Calculated properties

When AlBiMg14 in P-6m2 is calculated with DFT (r2SCAN), the formation energy is -0.01 eV/atom.
We ran r2SCAN+rVV10 on NaO8P2Sb in R-3 and found that its formation energy is -2.15 eV/atom.
We ran r2SCAN+rVV10 on Cu2MgSe3SiTe in Cm and found that its bulk modulus is 65 GPa.
When the (103) surface of Fe3AlSi2 in P4/mmm (no spin) is calculated with DFT (r2SCAN), the work function is 4.84 eV.